{"compound": "KNaMoO2F4", "space_group": "P4/nmm", "system": "(100) surface, 9.0 Å film", "method": "BEEF-vdW", "electron affinity χ [eV]": 5.51}